Computed values

crystal	space group	case	method	remark	result
Cd₄Mg₃S₆Se	Cm, #8	neutral Cd antisite on the Mg site (Cd_Mg) (site 2 of 3), 28-atom supercell	vdW-DF2	-	calculated largest eigenvalue gap in the neighborhood of the Fermi level 1.363 eV; calculated HOMO-LUMO energy gap ΔE_HL 1.363 eV
Heusler Ni₂LiGe	-	neutral Ni antisite on the Ge site (Ni_Ge), 32-atom supercell, referenced to the pure elements	MS-B86bl	doubtful: it includes the strain energy of another functional's geometry	formation energy 1.91 eV
In₃Ag₇	C2/m, #12	-	PET-OMat-S (machine-learned potential)	-	formation enthalpy -0.04 eV per atom
Au₃Mg₄As(101̄0) surface	R3̄m, #166	film 5.3 angstroms in thickness	DFT-HSE06	doubtful: it includes the strain energy of another functional's geometry	surface energy γ 0.68 J m-2
Pb₃S₂Se(010) surface	P2₁/m, #11	film 8.4 angstroms in thickness	DFT-r2SCAN	-	ionisation energy 4.77 eV
BaMnFeP2	-	(100) film, about 8 Å thick, with V for the outermost Mn	DFT-r2SCAN	-	calculated band-gap energy 0.00 eV
Zn₄HgSeTe₄	Cm, #8	-	DFT-HSE06	-	formation enthalpy -0.58 eV per atom
half-Heusler TiIrAs	F-43m	Sb substituting for As, 1 in 16	evGW0@r²SCAN	-	calculated largest eigenvalue gap in the neighborhood of the Fermi level 0.936 eV; calculated HOMO-LUMO energy gap ΔE_HL 0.936 eV
InZr₃C	Cmcm, #63	Ga replacing In (Ga_In), 1 out of 6	r²SCAN+SOC	-	density of states within about 0.4 eV of the Fermi energy 0.597 states/eV per atom
CdGa4O7	C2/c	Si substituting for Ga (site 2 of 2), 1 in 8	DFT-r2SCAN	-	energy of substitution -1.27 eV
B2PAs	I-42d	(110) surface, 6.6 Å film	PBEsol+D3(BJ)	-	conduction band minimum below the vacuum level 4.85 eV
AlZnAgSc	F4̄3m, #216	Ga replacing Al (Ga_Al), 1 out of 8	DFT-r2SCAN	-	unit cell dimension a 6.467 Å; mean distance between the dopant and its 8 nearest neighbours 2.820 Å; change in cell volume per atom -0.044 %